Computed values

PBEsol gives Ni substituting for Si at the (011) twin boundary in C54 TiSi2 (0.88 solute atoms per nm², with a the shortest axis and c the longest) (remark: not checked against measurements) an E$_{seg}$ (best site, relative to the matching site in bulk TiSi$_{2}$, negative if bound) of -0.53 eV. r2SCAN+rVV10 gives the etch step (*Si)2(*SiH)SiH + NH3(g) → (*Si)(*SiH)SiH(NH2) + *SiH (NH3 breaking the Si-Si back bond) on H-terminated Si(100)-(2×1), one H per dimer atom (surface unit cell of 1.18 nm²) (remark: this method missed its lab check on barriers; a higher saddle may lie on the way) an activation barrier relative to the adsorbed state of 1.47 eV, an E$_{TS}$ − E$_{separated}$ reactants of 1.22 eV, a transition-state energy relative to the final state, E$_{TS}$ − E$_{FS}$ of 0.93 eV and a max_(i<j) (E$_{j}$ − E$_{i}$) along the reaction path of 1.47 eV. CCSD(T)//PBE0-D3(BJ) gives the gas-phase reaction Rh(MeCp)(cod) + H2 → RhH(cod) + MeCpH (cod: 1,5-cyclooctadiene) (remark: not checked against measurements; the saddle lies below the separated products; oxidative addition wasn't searched) an enthalpy of activation at 298 K (one step, relative to separated reactants) of 167.9 kJ/mol. TASK gives orthorhombic ZrIr [Cmcm, orthorhombic] (remark: not checked against measurements) an areal ballistic conductance for transport normal to the (111) plane of 0.554 ×10¹⁵ S/m² and an orientation-averaged ballistic conductance per unit area of 0.437 ×10¹⁵ S/m². LAK on r2SCAN geometries predicts that an O atom (bonded to 1 In and 2 Ga; 2.62 Å from the defect) at an O vacancy holding one H (charge -1; as H on metal; the missing O was bonded to 2 In and 1 Ga; nearest metals In at 1.4 Å, In at 1.8 Å, Ga at 2.3 Å, Zn at 3.4 Å and Zn at 3.4 Å) in amorphous 1:3:2 indium-gallium-zinc oxide (remark: such values missed their lab check; a learned potential made the glass; metals trap two of the electrons, and in HSE06 such forms are almost never as stable as charge +1) has a ¹⁷O quadrupolar coupling constant C_Q of -5.79 MHz. scalar-relativistic PBE0 predicts that the Ge–Lu pair (neutral atoms, isolated) (zero of energy at infinitely separated atoms, lowest electronic state obtained) (remark: not checked against measurements) has a pair potential V(r) at r = 2.4 Å of -2.194 eV. RPBE//rev-vdW-DF2 gives the reaction CH3CH2NHCH3* → CH3NHCH2CH2* + H* on Ni/Si-terminated NiSi(111) an E$_{a}$ from the adsorbed reactant of 1.62 eV and a transition-state energy referenced to the vapor-phase reactant of 0.95 eV. rev-vdW-DF2//r2SCAN+rVV10 predicts that the etch step (*O)3SiF + PF3(g) → (*O)2SiF2 + *OPF2 (PF3 breaking the Si-O back bond) on (101) surface of α-cristobalite SiO$_{2}$ with a single-silanol density of 4.9 nm⁻² (1.63 nm² supercell) (remark: r2SCAN+rVV10 missed its lab check on barriers) has an activation barrier relative to the adsorbed reactants of 1.92 eV, an energy of the transition state with respect to the infinitely separated reactants of 1.66 eV, a back-reaction barrier of 1.05 eV and an effective activation energy E$_{a}$,eff (greatest rise from any state to any later state) of 1.92 eV. r2SCAN+rVV10 predicts that a slab model of the monoclinic ZrO$_{2}$ (-101) surface (P21/c, free-standing, 4 cation layers) (pristine surface) (remark: not checked against measurements; the film left that phase as it relaxed, and what it became depends on the search) has a slab energy in excess of the bulk crystal divided by the total area of both surfaces of 1.564 J m-2, an E − E(bulk monoclinic P21/c) of 863.2 meV per cation and a magnitude of the vacuum potential step across the slab of 0.00 eV. r2SCAN predicts that an O atom (bonded to 1 In, 1 Ga and 1 Zn; 3.97 Å from the defect) at interstitial H (charge +1; as a hydroxyl; nearest metals Ga at 2.3 Å, Ga at 2.5 Å, Ga at 2.6 Å, In at 2.7 Å and In at 3.5 Å) in amorphous 2:2:1 indium-gallium-zinc oxide (remark: such values missed their lab check; a learned potential made the glass; includes a lasting rearrangement of the glass) has a ¹⁷O quadrupolar coupling constant C_Q of 5.19 MHz and an asymmetry parameter η of the electric field gradient tensor of 0.08. rev-vdW-DF2 predicts that the dissociation of adsorbed SiClF into adsorbed SiF and Cl on the Co/Si-terminated CoSi(100) surface (remark: not checked against measurements) has an energy of reaction with all species adsorbed separately of 0.17 eV. rev-vdW-DF2 predicts that IrCl(CO)3 adsorbed on Ir(111) (remark: this method missed its lab check on binding energies) has a harmonic Gibbs free energy of adsorption at 10 Pa and 200 °C of -1.90 eV, a harmonic Gibbs free energy of adsorption at 10 Pa and 300 °C of -1.61 eV and a harmonic Gibbs free energy of adsorption at 10 Pa and 400 °C of -1.32 eV. r2SCAN+rVV10 gives a top Al atom (originally bonded to 2 O and 2 F) carrying 1 TMEDA (TMEDA = tetramethylethylenediamine) on a-Al$_{2}$O$_{3}$ with an areal fluorine density of 7.2×10¹⁴ cm⁻² (surface unit cell of 1.11 nm²) (remark: one patch of a glass that a learned potential made; the surface is metastable, as it has a lower form) an atoms-in-molecules (AIM) Bader charge of Al of 2.59 e, a total ligand charge by Bader partitioning of 0.07 e, an outward shift of the Al atom of 0.04 Å, a minimum bond length of the Al atom to the surface of 1.82 Å and a residual coordination number of the Al atom to the surface of 3. ωB97M-V//ωB97X-D3(BJ) gives the gas-phase ion-pair formation e⁻ + CH3C≡CH → CH3CC⁺ (rearranged) + H⁻ + e⁻ (parent molecule: propyne) (remark: not checked against measurements) a reaction threshold energy from thermochemistry at 0 K of 13.37 eV. ωB97M-V//r2SCAN+rVV10 gives the reaction Ga* + F* + SiCl4(g) → GaCl* + SiFCl3(g) at a top Ga atom (originally bonded to 5 F) on GaF$_{3}$(01-12) surface at its five-coordinated site (surface unit cell of 2.01 nm²) (remark: not checked against measurements; a state may be metastable) a ΔE$_{rxn}$ for the ligand-uptake step of -0.60 eV. HISS predicts that W$_{\mathrm{Hf}}$ in monoclinic HZO [Pc, monoclinic] (total magnetization (μB): 2 for q = -2, 1 for q = -3) (remark: one charge is never the lowest (negative U); such barriers missed their lab check, and real ones can be far lower) has a classical barrier to electron trapping by the defect in charge state -2, from configuration-coordinate curves of 0.23 eV.